First-principles data

Calculations on As4Ni4V3 in Pm, no. 6 with r2SCAN yield a mean Bader charge (V) of 1.15 e, a mean Bader charge (Ni) of -0.13 e and a mean Bader charge (As) of -0.73 e.
Calculations on La3N5V in I4/mcm, no. 140 with r2SCAN yield a mean Bader charge (La) of 1.91 e, a mean Bader charge (V) of 1.87 e and a mean Bader charge (N) of -1.52 e.
With r²SCAN+rVV10, we obtain for AgF8H2Sb in P-1, no. 2 a mean Bader charge (Ag) of 0.85 e, a mean Bader charge (Sb) of 3.40 e, a mean Bader charge (H) of 0.76 e and a mean Bader charge (F) of -0.72 e.
Calculations on LaSe6Sr5 in C2/m, no. 12 with r²SCAN+rVV10 yield a mean Bader charge (Sr) of 1.47 e, a mean Bader charge (La) of 1.74 e and a mean Bader charge (Se) of -1.51 e.
With r2SCAN, we obtain for GaNSbY4 in Cmcm, no. 63 a mean Bader charge (Y) of 1.59 e, a mean Bader charge (Ga) of -2.28 e, a mean Bader charge (Sb) of -2.08 e and a mean Bader charge (N) of -2.02 e.
With r2SCAN, we obtain for Ag3Au4Sn in I4/mmm, no. 139 a mean Bader charge (Ag) of 0.20 e, a mean Bader charge (Au) of -0.34 e and a mean Bader charge (Sn) of 0.75 e.
Calculations on Au3Pd2Sn2 in C2/m, no. 12 with r2SCAN yield a mean Bader charge (Pd) of -0.23 e, a mean Bader charge (Au) of -0.38 e and a mean Bader charge (Sn) of 0.79 e.
Calculations on AsCr2HK2O10 in P3_221, no. 154 with r2SCAN yield a mean Bader charge (K) of 0.90 e, a mean Bader charge (Cr) of 2.17 e, a mean Bader charge (H) of 0.67 e, a mean Bader charge (As) of 2.85 e and a mean Bader charge (O) of -0.97 e.
Calculations on Br10C3Pr7 in P-1, no. 2 with r²SCAN+rVV10 yield a mean Bader charge (Pr) of 1.69 e, a mean Bader charge (C) of -1.42 e and a mean Bader charge (Br) of -0.76 e.
With r2SCAN, we obtain for PtCuIn4 in P4/mmm a mean Bader charge (Pt) of -1.31 e, a mean Bader charge (Cu) of -0.52 e and a mean Bader charge (In) of 0.46 e.
Calculations on Tl6MgCl8 in Fm-3m with r²SCAN+rVV10 yield a mean Bader charge (Tl) of 0.74 e, a mean Bader charge (Mg) of 1.74 e and a mean Bader charge (Cl) of -0.77 e.
With r2SCAN, we obtain for Ti5Sb3 in Pnma a mean Bader charge (Ti) of 0.99 e and a mean Bader charge (Sb) of -1.64 e.
Calculations on Cr2Ga6Ti3 in Pmmn, no. 59 with r2SCAN yield a mean Bader charge (Ti) of 1.23 e, a mean Bader charge (Cr) of 0.31 e and a mean Bader charge (Ga) of -0.72 e.
With r²SCAN+rVV10, we obtain for CuRb3Se2 in R-3c, no. 167 a mean Bader charge (Rb) of 0.78 e, a mean Bader charge (Cu) of 0.08 e and a mean Bader charge (Se) of -1.21 e.
Calculations on C13H14AgF3N2O5S in P-1, no. 2 with r²SCAN+rVV10 yield a mean Bader charge (F) of -0.68 e.
With r2SCAN, we obtain for Rb3AlF7 in P4/mbm a mean Bader charge (Rb) of 0.92 e, a mean Bader charge (Al) of 2.63 e and a mean Bader charge (F) of -0.77 e.
Calculations on Cs2YCd3F12 in R-3m with r2SCAN yield a mean Bader charge (Cs) of 0.96 e, a mean Bader charge (Y) of 2.38 e, a mean Bader charge (Cd) of 1.58 e and a mean Bader charge (F) of -0.75 e.
Calculations on NiRhSb6 in C2/m with r²SCAN+rVV10 yield a mean Bader charge (Ni) of -0.25 e, a mean Bader charge (Rh) of -0.62 e and a mean Bader charge (Sb) of 0.15 e.
Calculations on CsCeAgS3 in Cmcm with r²SCAN+rVV10 yield a mean Bader charge (Cs) of 0.82 e, a mean Bader charge (Ag) of 0.30 e, a mean Bader charge (Ce) of 1.94 e and a mean Bader charge (S) of -1.02 e.
With r2SCAN, we obtain for Ag2CaLa in P4/mmm, no. 123 a mean Bader charge (Ca) of 1.35 e, a mean Bader charge (La) of 1.26 e and a mean Bader charge (Ag) of -1.30 e.
With r2SCAN, we obtain for BaCaGe in P4/nmm, no. 129 a mean Bader charge (Ba) of 1.15 e, a mean Bader charge (Ca) of 1.28 e and a mean Bader charge (Ge) of -2.43 e.
With r²SCAN+rVV10, we obtain for LaPtSb in P6_3/mmc, no. 194 a mean Bader charge (La) of 1.65 e, a mean Bader charge (Pt) of -1.25 e and a mean Bader charge (Sb) of -0.41 e.
Calculations on Rb4CePa3O12 in Im-3m with r2SCAN yield a mean Bader charge (Rb) of 0.84 e, a mean Bader charge (Ce) of 2.38 e, a mean Bader charge (Pa) of 2.95 e and a mean Bader charge (O) of -1.22 e.
Calculations on Pt12CuZn3 in P4/mmm with r2SCAN yield a mean Bader charge (Pt) of -0.25 e, a mean Bader charge (Cu) of 0.52 e and a mean Bader charge (Zn) of 0.82 e.
With r2SCAN, we obtain for Ba2CrN3 in P-1, no. 2 a mean Bader charge (Ba) of 1.43 e, a mean Bader charge (Cr) of 1.59 e and a mean Bader charge (N) of -1.48 e.
Calculations on O24P6Sn5 in R-3, no. 148 with r2SCAN yield a mean Bader charge (Sn) of 2.54 e, a mean Bader charge (P) of 3.91 e and a mean Bader charge (O) of -1.51 e.
Calculations on CsO8PdTc2 in C2/m, no. 12 with r2SCAN yield a mean Bader charge (Cs) of 0.93 e, a mean Bader charge (Pd) of 1.02 e, a mean Bader charge (Tc) of 2.52 e and a mean Bader charge (O) of -0.87 e.
With r²SCAN+rVV10, we obtain for Au2BiPRb4 in Amm2, no. 38 a mean Bader charge (Rb) of 0.74 e, a mean Bader charge (Au) of -0.62 e, a mean Bader charge (Bi) of -0.81 e and a mean Bader charge (P) of -0.89 e.
With r2SCAN, we obtain for K5In3F14 in P4/mnc a mean Bader charge (K) of 0.91 e, a mean Bader charge (In) of 2.19 e and a mean Bader charge (F) of -0.79 e.
With r²SCAN+rVV10, we obtain for Pb2CuUSe5 in Cmc21 a mean Bader charge (Pb) of 0.98 e, a mean Bader charge (Cu) of 0.40 e, a mean Bader charge (U) of 1.95 e and a mean Bader charge (Se) of -0.86 e.
With r²SCAN+rVV10, we obtain for Na2InAlS4 in I-4 a mean Bader charge (Na) of 0.86 e, a mean Bader charge (In) of 1.35 e, a mean Bader charge (Al) of 2.35 e and a mean Bader charge (S) of -1.36 e.
Calculations on Cs2GeP2 in Ibam with r²SCAN+rVV10 yield a mean Bader charge (Cs) of 0.75 e, a mean Bader charge (Ge) of 0.66 e and a mean Bader charge (P) of -1.07 e.